La$_{3}$Sc$_{2}$Al$_{3}$O$_{12}$ (space group Ia$\bar{3}$d) / DFT-HSE06 / theoretical band gap E$_{g}$: 5.36 eV
SrGa$_{2}$As$_{2}$O (space group Pmn2$_{1}$) / r²SCANh / net magnetic moment μ: 0.00 Bohr magnetons per atom